Simulation summary

With HSE, we obtain for a Si vacancy with added 2 H near the interface of SiO2 on the polar faces of 4H-SiC (distance from interface 1 0.7 Å, within 4H-SiC, (0001) Si-face in contact with SiO₂) (remark: one site in one model; the passivant doesn't stay bonded at the defect; the defect moves or rebonds away from this site; its depth differs with its charge; this method missed its lab check) an isotropic hyperfine constant a_iso for C1̄3 on the atom carrying the most spin, charge state +3 of 96.0 MHz.